Computed values

We ran DFT-PBEsol on diffusion of the N self-interstitial along the Σ7 (21-30) twin boundary in WC-type TaN (remark: not checked against measurements) and found that its energy change on moving the defect from bulk TaN to the boundary (negative if energetically favourable) is -5.75 eV.